DFT results

compound, symmetry, theory, remark, effective mass of electrons [m_0], observed
Li3NaNb4O12, No. 146, PBE, doubtful, 1.23, -
body-centered tetragonal C, -, LDA, -, 0.39, "C (diamond, Fd-3m): electron mass = 0.386 m_e (single crystal, conductivity, time-resolved cyclotron resonance)"
Ba2H6LiNaPd2, No. 164, PBE, -, 0.46, -
AlGaN8Sc4Y2, No. 1, SCAN, -, 0.33, -
GeHfO8SiSn, No. 2, PBEsol, -, 0.33, -
LiGaO2, P41212, LDA, -, 0.40, -
Cd4ZnTe5, R3m, PBEsol, -, 0.06, -
lanarkite (O5Pb2S), -, PW91, -, 0.57, -